When a nearest-neighbor N_O–H_i pair in B4 zinc monoxide (charge 0, Cs symmetry, local vibrational mode: the 2nd highest of 3, a bend or wag of H across its bond to N) is calculated with RPBE at r2SCAN's lattice, the harmonic vibrational frequency is 801 cm-1.

We ran r2SCAN+rVV10 on a loss peak (mostly the Ge-H stretch of GeH2 bonded to two Si; the lower in wavenumber of 2 such) in the infrared difference spectrum (after less before, reacting groups only, field normal to the surface, 20 cm-1 line width) of the step H* + H* → H2(g) (with one atom from each of two neighbouring top atoms that aren't dimerised (SiH-H and GeH-H); each site atom also has an outer H) on hydrogen-terminated Si(001) 2×1 surface (2.4 nm² cell) (remark: the product may have lower forms) and found that its harmonic frequency is 2090 cm-1.

We ran r2SCAN+rVV10 on the band of the O-H stretch of hydrogen-bonded OH bonded to Si (one mode per cell) at the reacting site after the step Hf-O-H* + SiH3(NiPr2) → Hf-O-SiH3* + HNiPr2 (earlier: HfCl4 binds at O-H and loses Cl as HCl, then H2O replaces the grafted group's Cl with OH, releasing HCl (three times)) on low-cristobalite SiO2(101) (single-silanol coverage: 4.9 nm⁻²) (1.6 nm² cell) (remark: such values missed their lab check in r2SCAN+rVV10; the product may have lower forms) and found that its harmonic frequency is 3403 cm-1 and its vibrational wavenumber in the harmonic approximation with hydrogen exchanged for deuterium is 2486 cm-1.

When the band of the bend of NH bonded to two Si (the highest in wavenumber of 4 such; one mode per cell) at the reacting site after the step N-H* + Si(nPr)Cl3 → N-Si(nPr)Cl2* + HCl on β-Si3N4(0001) with surface densities of 6.0 nm⁻² for NH2 and 6.0 nm⁻² for NH (1.5 nm² cell) is calculated with rev-vdW-DF2 (remark: such values missed their lab check in r2SCAN+rVV10; the product may have lower forms), the harmonic frequency is 1268 cm-1.